Calculations on a C atom (in C4H13N2Zr; bonded to 3 H and N; C-N 1.45 Å; one of 3 alike) of the adsorbed product of the step O-Zr(NMe2)3* → O-ZrH(NMe2)2* + MeN=CH2 (earlier: Zr(NMe2)4 binds at O-H and loses NMe2 as HNMe2) on α-cristobalite SiO2(101) with 4.9 single silanols per nm² (coverage 0.61 per nm²) with r2SCAN on r2SCAN+rVV10 geometries (remark: the product may have lower forms) yield a net Bader charge of the carbon atom in the ground state of 0.38 e, a final-state Bader charge of C, including the core-hole charge of -0.72 e, an adsorbate's uptake of Bader electrons in response to core ionisation (overstates the charge transfer) of 0.10 and a spread of initial-state C 1s binding-energy shifts over like sites (maximum minus minimum) of 0.27 eV.